GeHfSe₈Ti₂ in Pmm2 / r2SCAN meta-GGA (remark: doubtful: it includes the strain energy of another functional's geometry) / energy of formation: -0.94 eV per atom